DFT results

HSE06 (partly with r²SCAN force constants) + T-matrix and Boltzmann transport predicts that Cd on Si's site in 3C-SiC (space group F-43m) (charge +1, 3 unpaired electrons, no free-carrier scattering) (remark: the same calculation in r2SCAN missed its lab check on dopants that give free carriers; the defect's scattering is probably a little low; leaves out scattering by the defect's spin or reorientation; may not be converged in the phonon mesh; from a small supercell, whose images affect the defect strongly) has a n_defect for a 10% reduction in κL at 300 K of 2e+18 cm^-3 and a n_defect for a 50% reduction in κL at 300 K of 4.6e+19 cm^-3.

harmonic transition-state theory on r²SCAN+rVV10//rev-vdW-DF2 predicts that the reaction SiH2F* → SiH2* + F* on Ir(211) (remark: the same calculation in rev-vdW-DF2 missed its lab check on barriers) has a log10 of the reverse rate coefficient in s⁻¹ per surface site at 300 °C, for unit coverages of the reacting species of 6.9.

r2SCAN predicts that an N-Ga3 dangling bond near the polar GaN/Si3N4 interfaces (0.8 Å into the GaN from interface 2, the N face, (000-1), of GaN against Si3N4, total charge 0, reaction: N• + H2 → N-H + H) (remark: one path at one site in one model; the released atom ends up bonded, not free; the start is hardly a minimum; the reactants have a lower arrangement; not checked against measurements) has an initial-state energy relative to the isolated neutral dangling bond and gas-phase H2 of 0.36 eV.

r2SCAN predicts that β1-NiZn (relaxed using the r2SCAN functional) has an a-axis ρ₀λ figure of merit in the constant-mean-free-path approximation of 13.6 ×10⁻¹⁶ Ω m², a ρ₀λ product along c (constant mean free path approximation) of 6.29 ×10⁻¹⁶ Ω m² and a product of bulk resistivity and electron mean free path ρ0λ (constant λ, conductivity averaged over directions) of 9.81 ×10⁻¹⁶ Ω m².

r2SCAN predicts that substitutional Ge on the Si site plus added H near the a-SiO2/a-InGaZnO4 heterointerface (interface model 2) (2.5 Å from interface 1 on the amorphous SiO2 side) (remark: one site in one model; this method missed its lab check) has an O-H bond distance, charge state +1 of 0.989 Å, an O-H stretch harmonic vibrational frequency in the +1 charge state of 3292 cm⁻¹, an anharmonic ν(O-H), q = +1 of 2986 cm⁻¹, a harmonic O-D stretch wavenumber at charge state +1 of 2397 cm⁻¹ and an anharmonic O–D stretching-mode wavenumber (q = +1) of 2237 cm⁻¹.

rev-vdW-DF2 gives pseudomorphic Re/Nb(100) (remark: the same calculation in r2SCAN+rVV10 missed its lab check on wetting) an energy per atom to add ML 1, referenced to strain-free bulk metal (negative if wetting) of 0.41 eV, an incremental formation energy per atom of layer 2 vs. unstrained bulk metal of 0.33 eV, an incremental formation energy per atom of layer 3 vs. unstrained bulk metal of 0.18 eV, a formation energy of the first monolayer per unit area, from the bulk metal and the bare substrate of 0.60 J/m^2, an average energy per atom to desorb the whole first monolayer as free atoms of 7.68 eV and an energy per atom for the first ML to go subsurface, under the outermost substrate layer of -0.74 eV.

HSE06 gives Cl_ad on free-standing ML phosphorene (remark: not checked against measurements) a binding energy of the free neutral atom to the sheet (positive if bound) of 1.35 eV.

r²SCAN + Kubo-Greenwood on PBEsol geometries predicts that randomly distributed O interstitials in RhSi (space group Pnma) (c = 6.0/100 per lattice site, no phonons, direction-averaged) (remark: not checked against measurements; the host has few or slow carriers, so it may be off severalfold; many defects may have changed form on relaxing) has a ρ0 of 207 μΩ-cm and a residual resistivity per unit defect concentration of 34 μΩ cm per % of sites.